GaPtLa₄ in P2₁/m; r2SCAN; mean Bader charge (La): 0.97 e; mean Bader charge (Pt): -2.12 e; mean Bader charge (Ga): -1.76 e
CuSeF in Pmn21; r2SCAN; mean Bader charge (Cu): 0.90 e; mean Bader charge (Se): -0.15 e; mean Bader charge (F): -0.75 e
Mn₂Ti₃WP₆O₂₄ in R3; r2SCAN+U; mean Bader charge (Mn): 1.63 e; mean Bader charge (Ti): 2.38 e; mean Bader charge (W): 2.20 e; mean Bader charge (P): 3.90 e; mean Bader charge (O): -1.50 e
Ra2BiScO6 in Fm-3m; r2SCAN; mean Bader charge (Ra): 1.62 e; mean Bader charge (Bi): 2.57 e; mean Bader charge (Sc): 2.10 e; mean Bader charge (O): -1.32 e
GaZn₂Y₅ in I4/mcm; r2SCAN; mean Bader charge (Y): 1.30 e; mean Bader charge (Zn): -1.88 e; mean Bader charge (Ga): -2.67 e
SmAu2Al2 in P4/nmm; r2SCAN; mean Bader charge (Sm): 1.63 e; mean Bader charge (Au): -2.49 e; mean Bader charge (Al): 1.67 e
Tl₆Si₂O₇ in P3̄; r2SCAN; mean Bader charge (Tl): 0.69 e; mean Bader charge (Si): 3.30 e; mean Bader charge (O): -1.54 e
ScZrCoPt in F-43m; r2SCAN; mean Bader charge (Sc): 1.60 e; mean Bader charge (Zr): 1.57 e; mean Bader charge (Co): -0.87 e; mean Bader charge (Pt): -2.30 e
NpCdCsTe₃ in Cmcm; r2SCAN+rVV10; mean Bader charge (Cs): 0.79 e; mean Bader charge (Cd): 0.48 e; mean Bader charge (Np): 1.67 e; mean Bader charge (Te): -0.98 e
Ir₄Zr₃ in R3̄; r2SCAN; mean Bader charge (Zr): 1.78 e; mean Bader charge (Ir): -1.33 e
V₆YGe₆ in P6/mmm; r2SCAN; mean Bader charge (Y): 1.58 e; mean Bader charge (V): 0.67 e; mean Bader charge (Ge): -0.94 e
Mg₄Ca₈Sr in I4/mmm; r2SCAN; mean Bader charge (Sr): 1.15 e; mean Bader charge (Ca): 0.92 e; mean Bader charge (Mg): -2.12 e
AgLaPoS in R3̄m; r2SCAN+rVV10; mean Bader charge (La): 1.84 e; mean Bader charge (Ag): 0.13 e; mean Bader charge (Po): -0.70 e; mean Bader charge (S): -1.27 e
LiDyP4O12 in C2/c; r2SCAN; mean Bader charge (Li): 0.91 e; mean Bader charge (Dy): 2.38 e; mean Bader charge (P): 3.89 e; mean Bader charge (O): -1.57 e
FeMn₃Nb₂ in C2; r2SCAN; mean Bader charge (Nb): 0.72 e; mean Bader charge (Mn): -0.27 e; mean Bader charge (Fe): -0.63 e
CrBa₂Se₄ in Pnma; r2SCAN+rVV10; mean Bader charge (Ba): 1.48 e; mean Bader charge (Cr): 1.17 e; mean Bader charge (Se): -1.03 e
Ga₂Co in Fddd; r2SCAN; mean Bader charge (Co): -0.46 e; mean Bader charge (Ga): 0.23 e
Ru₆Nb₅Zr in P2/m; r2SCAN; mean Bader charge (Zr): 1.57 e; mean Bader charge (Nb): 1.10 e; mean Bader charge (Ru): -1.18 e
SnZnTl₂F₆ in R3̄; r2SCAN; mean Bader charge (Tl): 0.87 e; mean Bader charge (Zn): 1.51 e; mean Bader charge (Sn): 1.66 e; mean Bader charge (F): -0.82 e
H₂TeCl₆ in C2/c; r2SCAN+rVV10; mean Bader charge (H): 0.35 e; mean Bader charge (Te): 1.85 e; mean Bader charge (Cl): -0.43 e
FeMnNaS₃ in P2₁/m; r2SCAN; mean Bader charge (Na): 0.87 e; mean Bader charge (Mn): 1.29 e; mean Bader charge (Fe): 1.03 e; mean Bader charge (S): -1.07 e
K₂IrCl₅·H₂O in Pnma; r2SCAN; mean Bader charge (K): 0.88 e; mean Bader charge (Ir): 1.12 e; mean Bader charge (O): -1.16 e; mean Bader charge (H): 0.62 e; mean Bader charge (Cl): -0.59 e
LaTeF in P-6m2; r2SCAN; mean Bader charge (La): 1.99 e; mean Bader charge (Te): -1.15 e; mean Bader charge (F): -0.84 e
Ni₅Mg₄Sb₄ in R3m; r2SCAN; mean Bader charge (Mg): 1.60 e; mean Bader charge (Ni): -0.77 e; mean Bader charge (Sb): -0.65 e
HfZr2CoCu2Al3 in Amm2; r2SCAN; mean Bader charge (Hf): 1.45 e; mean Bader charge (Zr): 1.46 e; mean Bader charge (Co): -3.22 e; mean Bader charge (Cu): -2.23 e; mean Bader charge (Al): 1.10 e
ZnBeNaAs₂ in C2/m; r2SCAN; mean Bader charge (Na): 0.84 e; mean Bader charge (Be): 1.55 e; mean Bader charge (Zn): 0.47 e; mean Bader charge (As): -1.43 e
CaFe6Ge6 in Immm; r2SCAN; mean Bader charge (Ca): 1.28 e; mean Bader charge (Fe): 0.15 e; mean Bader charge (Ge): -0.36 e
NiZnSiO₄ in Cmcm; r2SCAN+U; mean Bader charge (Zn): 1.34 e; mean Bader charge (Ni): 1.40 e; mean Bader charge (Si): 3.30 e; mean Bader charge (O): -1.51 e
In₃Au₂Ba₂ in C2/m; r2SCAN; mean Bader charge (Ba): 1.20 e; mean Bader charge (Au): -1.13 e; mean Bader charge (In): -0.05 e
Cs3HgCl5 in Pnma; r2SCAN+rVV10; mean Bader charge (Cs): 0.87 e; mean Bader charge (Hg): 0.84 e; mean Bader charge (Cl): -0.69 e
Nb₂CrTe₂Se₄ in P1; r2SCAN+rVV10; mean Bader charge (Cr): 0.87 e; mean Bader charge (Nb): 1.53 e; mean Bader charge (Te): -0.40 e; mean Bader charge (Se): -0.78 e
C₁₅H₂₃AlSi in P1̄; r2SCAN+rVV10; mean Bader charge (Al): 2.33 e; mean Bader charge (Si): 2.93 e; mean Bader charge (C): -0.37 e; mean Bader charge (H): 0.01 e